First-principles data

| Formula | Symmetry | Functional | Remark | Formation energy per atom [eV per atom] |
|---|---|---|---|---|
| SrPbZn2O2S2 | P3m1 | r²SCAN+rVV10 | - | -1.61 |
| LaTaO4 | Cmc21 | DFT (PBEsol) | - | -3.29 |
| Li5H4F | R-3m | SCAN | doubtful: it includes the strain energy of another functional's geometry | -1.05 |
| LaMgZn2Al2 | P-3m1 | PBEsol+D3(BJ) | - | -0.30 |